Simulation summary

With HSE06, we obtain for RuCu₂Ac₃O₉ [C2/m, no. 12] a calculated lowest direct bandgap of 0.51 eV. Calculations on IrTiScO₆ [P3̄1c, no. 163] with r2SCAN yield a distance to the convex hull of 74 meV per atom, a cohesive energy (E_coh) of 6.08 eV atom⁻¹, a density of 6.30 g cm⁻³ and a ΔHf (incl. SOC) of -2.445 eV atom⁻¹. Calculations on silver chromium diselenide [P3̄m1, no. 164] with r2SCAN yield an average atomic basin volume of silver from Bader analysis of 19.0 Å^3, an average atomic basin volume of chromium from Bader analysis of 10.7 Å^3 and an average atomic basin volume of selenium from Bader analysis of 24.8 Å^3. With r2SCAN+rVV10, we obtain for LuLiRb₂Br₆ [Fm3̄m, no. 225] an average Rb Bader charge of 0.88 e, an average Li Bader charge of 0.91 e, an average Lu Bader charge of 2.03 e and an average Br Bader charge of -0.78 e. With r2SCAN, we obtain for the 99Ru Mössbauer parameters of Ru₄SrB₄ [P4₂/n, no. 86] an isomer shift (IS) at the Ru site relative to Ru metal of -0.14 mm/s, an e²qQ for Ru of 0.74 mm/s, an electric field gradient Vzz at Ru of 9.56 ×10²¹ V/m² and an EFG asymmetry parameter η at the Ru site of 0.44. With r2SCAN+U, we obtain for V₂FeCuO₇ [C2, no. 5] an elastic constant C46 of 5.4 GPa. With r2SCAN+rVV10, we obtain for C7H4CuNS2 [I-4] a calculated band gap of 2.24 eV. Calculations on Sn₂AgSbTe₄ [P2/m, no. 10] with r2SCAN+rVV10 yield an imaginary part of the interband dielectric function at 3 eV of 15 and an imaginary part of the interband dielectric function at 5 eV of 3.2. Calculations on Al₂Sr [P4/nmm, no. 129] with r2SCAN yield an E_form of -0.28 eV atom⁻¹. With r2SCAN, we obtain for Ti₂S [Pnnm, no. 58] a DOS at EF of 0.62 per eV per atom. Calculations on PaRb₂CsO₄ [C2/m, no. 12] with r2SCAN yield an electron effective mass along b of 1.1 mₑ, a conduction-band effective mass at 22° from [101̄] of 1.7 mₑ and a conduction-band effective mass at 10° from [101] of 5.3 mₑ. With r2SCAN, we obtain for Mg₅La₆Sb [Cmmm, no. 65] a calculated band gap of 0.00 eV.